Computed values

Crystal, Space group, Case, Method, Remark, Result
Co3Ni, I4/mmm, +2% uniaxial strain along [110], MS-B86bl, -, density of states within about 0.2 eV of the Fermi energy 0.776 states/eV per atom; spin polarisation near the Fermi level -62.78 %; largest on-site spin moment 1.901 μ_B
tetragonal Fe₃GaCd₂, "P4/mmm, tetragonal", -, r2SCAN meta-GGA, doubtful, density of states within about 0.2 eV of the Fermi energy 0.453 states/eV per atom; spin polarisation near the Fermi level -42.53 %
monoclinic Ca₂Al₃Ga₅, "Pm, monoclinic", -, r2SCAN meta-GGA, -, density of states within about 0.2 eV of the Fermi energy 0.177 states/eV per atom
orthorhombic Y₂CuGe₆, "Amm2, orthorhombic", +2% uniaxial strain along [010], DFT (PBEsol), -, density of states within about 0.2 eV of the Fermi energy 0.240 states/eV per atom; ΔE vs. the undeformed cell 2.939 meV per atom; longitudinal stress in uniaxial tension (+) or compression (−) 2.554 GPa
rhombohedral Sc₄CdCu₂Zn, "R-3m, rhombohedral", +1.5% biaxial strain in the (0001) plane, r2SCAN meta-GGA, -, density of states within about 0.2 eV of the Fermi energy 0.723 states/eV per atom; ΔE vs. the undeformed cell 4.674 meV per atom; ⟨σ∥⟩ (tension positive) 2.602 GPa
trigonal TiPt₂Si₆, "P-3m1, trigonal", on the lattice of TiNi2Si6, HSE06 hybrid DFT, -, density of states within about 0.2 eV of the Fermi energy 0.298 states/eV per atom
tetragonal WFe₃Ni₄, "I4/mmm, tetragonal", at 4 GPa, r2SCAN meta-GGA, -, density of states within about 0.2 eV of the Fermi energy 0.617 states/eV per atom; spin polarisation near the Fermi level -16.83 %; largest on-site spin moment 2.929 μ_B
hexagonal YZnAl, "P6₃/mmc, hexagonal", -2.4% biaxial strain in the (0001) plane, r2SCAN meta-GGA, "doubtful: the average over energy may be far from the value at the Fermi level itself, and can even change the other way", density of states within about 0.2 eV of the Fermi energy 0.505 states/eV per atom
hexagonal Ti₄GaSn, "P-6m2, hexagonal", +1% biaxial strain in the (0001) plane, MS-PBEl, -, density of states within about 0.2 eV of the Fermi energy 0.979 states/eV per atom; ΔE vs. the undeformed cell 3.335 meV per atom; ⟨σ∥⟩ (tension positive) 3.104 GPa
tetragonal Ta₄N₅, "I4/m, tetragonal", -, r2SCAN meta-GGA, -, density of states within about 0.2 eV of the Fermi energy 0.165 states/eV per atom
orthorhombic La₂Cu₂AlInGa₄, "Pmm2, orthorhombic", +1.5% biaxial strain in the (100) plane, r2SCAN+D4, -, density of states within about 0.2 eV of the Fermi energy 0.271 states/eV per atom
tetragonal Sr₂Ir₄InGe₃, "P-4m2, tetragonal", on the lattice of Ca2Ir4InGe3, HSEsol, -, density of states within about 0.2 eV of the Fermi energy 0.342 states/eV per atom